Calculated properties

copper interstitial in amorphous Ge₂As₃Se₅, energetically preferred site of each cell, arithmetic mean over cells | PBEsol on r2SCAN geometries (remark: not checked against measurements; a learned potential made the glass; the guest binds to a flaw of the glass in some cells; charge or spin leaves the guest in some cells) | transition level above valence band (+1/0): 0.70 eV | transition level above valence band (0/-1): 0.71 eV
hafnon (HfSiO₄), C_{O} | r2SCAN with HSE06 band edges (remark: an unsure finite-size correction; the host's gap may be too narrow) | transition level above valence band (+6/+4): 1.14 eV | transition level below conduction band (+6/+4): 6.10 eV | transition level above valence band (+4/0): 2.63 eV | transition level below conduction band (+4/0): 4.61 eV
argutite (GeO₂), Mo_{Ge}, lowest-energy configuration for each charge state | HSE (remark: not checked against measurements) | transition level above valence band (+1/0): 2.45 eV | pressure coefficient of the transition level's height above the valence band (+1/0): 8 meV/GPa | pressure coefficient of the transition level's depth below the conduction band (+1/0): 45 meV/GPa
monoclinic ZrO2 (P21/c), Se on O's site, on the 4e site with 3 Zr + 1 O neighbours at a mean 2.21 Å | r2SCAN with HSE06 band edges (remark: an unsure finite-size correction; the host's gap may be too narrow) | transition level above valence band (+6/+4): 0.86 eV | transition level below conduction band (+6/+4): 4.34 eV | transition level above valence band (+4/+2): 1.64 eV | transition level below conduction band (+4/+2): 3.57 eV
α-GeTe (R3m), Sn_{Te} | r2SCAN+rVV10 with HSE06 band edges + a hydrogenic model with r2SCAN's band mass (remark: spin-orbit coupling matters here, and is left out; this method missed its lab check) | transition level above valence band (0/-1): 0.00 eV | transition level below conduction band (0/-1): 0.72 eV | transition level above valence band (-1/-2): 0.00 eV | transition level below conduction band (-1/-2): 0.72 eV
ZB InP, C_{In} | DD-RSH-CAM (remark: a charge may not be stable; this method missed its lab check) | transition level above valence band (0/-1): 1.37 eV | transition level below conduction band (0/-1): 0.08 eV [experiment: InP (F-43m): defect level above the valence band 0.041 eV (for C, acceptor)]
2H-WS₂, Ag_{W} | DD-RSH-CAM (remark: less sure for a partly filled d or f shell) | transition level above valence band (0/-1): 0.48 eV | transition level below conduction band (0/-1): 1.14 eV
an extra Sn atom in organosilicate glass (SiCOH) with two methyl groups to three Si, mean over cells' lowest sites | HSE06 on r2SCAN geometries (remark: not checked against measurements; the glass is a bond-switching model) | transition level above valence band (+2/+1): 2.53 eV | transition level above valence band (+1/0): 3.47 eV
4H-SiC (P6₃mc), Re_{Si}, Si(k) site, total magnetization 2 μ_B (q = +1) and 1 μ_B (q = 0) | HSE | transition level above valence band (+1/0): 1.97 eV | transition level below conduction band (+1/0): 1.17 eV
HfO₂ (Pca2₁), v_{O}–v_{O}, lowest-energy configuration for each charge state | HSE (remark: the pair may not be bound; not checked against measurements) | transition level above valence band (+2/+1): 3.74 eV | pressure coefficient of the transition level's height above the valence band (+2/+1): -13 meV/GPa | pressure coefficient of the transition level's depth below the conduction band (+2/+1): 22 meV/GPa
Ti_ad on free-standing puckered single-layer SnS | dielectric-dependent range-separated hybrid r2SCAN (remark: the same atoms are lower as another defect; one charge is never the lowest in HSE06 (negative U); such values missed their lab check) | transition level above valence band (+1/0): 1.63 eV | transition level below conduction band (+1/0): 1.45 eV | transition level relative to the vacuum level (+1/0): -4.04 eV | transition level above valence band (0/-1): 1.60 eV | transition level below conduction band (0/-1): 1.48 eV | transition level relative to the vacuum level (0/-1): -4.07 eV
alpha-Si₃N₄, In_{Si}, Wyckoff 6c, CN = 4 (N), d_avg = 1.74 Å | r2SCAN with HSE06 band edges (remark: an unsure finite-size correction; the carriers may be the host's own; a charge may not be stable; the host's gap may be too narrow; this method missed its lab check) | transition level above valence band (-1/-3): 5.68 eV | transition level below conduction band (-1/-3): 0.45 eV